First-principles data

formula  space group  system  functional  remark  result  experiment
GeInSbSe  #156  constrained to the GeGaSbSe lattice  SevenNet-l3i5+D3(BJ) (machine-learned potential)  -  softest optical mode frequency at q = 0 (negative if unstable) 23.92 1/cm  -
Ge4TeSSe6  #156  -  rVV10  -  incompressibility 32 GPa  -
LaTlS2  #166  -  RPA@r2SCAN  -  ΔEf -1.74 eV atom⁻¹  -
hexagonal InGaO3  P63/mmc  +1.6% biaxial strain in the (11-20) plane, other dimensions held  r2SCAN meta-GGA  -  calculated lowest direct bandgap 2.134 eV  unstrained InGaO3 (β-Ga2O3 type, C2/m): band gap 3.3 eV (approximate)
TlNbO3  #99  -  DFT (PBEsol)  doubtful: it relaxed to a cell whose proportions differ from the given one's by over 8%  average volume per atom 15.6 Å³ per atom  -
BaSe3  #127  -  rev-vdW-DF2  without LO-TO splitting  highest Γ-point phonon frequency 182 1/cm  -
Hf2SiC  #194  -  DFT (PBEsol)  -  N(E) within ~0.2 eV of EF 0.312 states/eV per atom; Voigt–Reuss–Hill shear modulus 113.3 GPa; Hill Young's modulus EH 279.1 GPa; stiffness matrix element C11 300.6 GPa; stiffness matrix element C12 87.99 GPa; stiffness matrix element C13 118.9 GPa  -
Ba2H3Br  P-3m1  -  r2SCAN+D3(BJ)  -  average ε∞ 3.977; zero-frequency electronic refractive index (directional average) 1.994; birefringence n∥ − n⊥ relative to the optic axis -0.094  -
SrFI  P4/nmm  on the lattice of BaFI  HSE06 hybrid DFT  -  calculated bandgap energy 5.08 eV  -
V2WMo  Fm-3m  at 6 GPa  HSE06 hybrid DFT  -  average volume per atom 13.9 Å³ per atom  -
Mo6Mn4CoPd  #139  constrained to the V6Mn4CoPd lattice  r2SCAN meta-GGA  doubtful: the cells may be in different spin or electronic states, so their differences needn't come from the stated change; without LO-TO splitting  highest Γ-point phonon frequency 263 1/cm  -
Ba2N2F  #15  -  DFT (PBEsol)  -  incompressibility 44 GPa  -
GaAs  #136  -  HSE06 hybrid DFT  -  calculated bandgap energy 1.32 eV  GaAs (sphalerite, F-43m): band gap 1.42 eV (298 K)
AgCu2AuSn2  #107  strained +5.4% in shear between [110] and [001]  PBEsol+D3  -  N(E) within ~0.2 eV of EF 0.315 states/eV per atom  -
Cu2CoSiS4  #7  -  DFT (PBEsol)  not the ground state  calculated bandgap energy 0.00 eV  -
AgAlSiS4  #82  +0.5% isotropic strain within the (001) plane  r2SCAN+D4  -  energy relative to the unstrained structure 0.126 meV per atom; ⟨σ∥⟩ (tension positive) 0.185 GPa  -
InGaAlN3  #186  -  DFT (PBEsol)  doubtful: two programs disagree under PBEsol  lattice thermal conductivity in the c direction at 300 K 41.81 W/(m K)  -
ScGaAl2N4  #111  +0.5% isotropic strain within the (001) plane  DFT (PBEsol)  -  energy relative to the unstrained structure 0.336 meV per atom; ⟨σ∥⟩ (tension positive) 0.966 GPa  -
CoMoN2  #186  -  HSE06 hybrid DFT  -  calculated bandgap energy 0.00 eV  -
HgZn3Se2Te2  #160  +2% strain applied along the [1-100] axis  r2SCAN meta-GGA  -  average volume per atom 27.4 Å³ per atom  -
MgSnO3  #11  -1.6% strain applied along the [010] axis  DFT (PBEsol)  -  average volume per atom 13.1 Å³ per atom  -
Fe2GaGe  #225  -  r2SCAN meta-GGA  -  average volume per atom 11.5 Å³ per atom  -
BaSrCaAs2  Cmc21  -  DFT (PBEsol)  -  average volume per atom 32.6 Å³ per atom  -
Rb2KNaAu4Se2S2  #44  -  PBE0  -  calculated bandgap energy 3.25 eV  -